DFT results

KAlZr2O6 (space group Amm2), started as Amm2 by DFT (r2SCAN) → average volume per atom 18.0 A^3/atom